Computed values

| formula | symmetry | theory | result | expt. |
|---|---|---|---|---|
| CaGe2Th | Cmcm | r2SCAN | density 6.52 g/cm³; formation energy with respect to competing phases 57 meV per atom; cohesion energy 4.72 eV per atom; density of states at the Fermi level 0.35 per eV per atom | - |
| Mg2O8Pt3 | R-3m | r2SCAN | density 8.23 g/cm³; cohesion energy 4.54 eV per atom | - |
| Ag3Au3CuGa2 | P-62m | r2SCAN | density 12.61 g/cm³; formation energy with respect to competing phases 49 meV per atom; density of states at the Fermi level 0.23 per eV per atom | - |
| Sc2S3 | C2/m | r²SCAN+D4 | density 2.91 g/cm³; formation energy with respect to competing phases 51 meV per atom | Sc2S3 (orthorhombic, Fddd): density 2.91 g/cm³ (298 K) |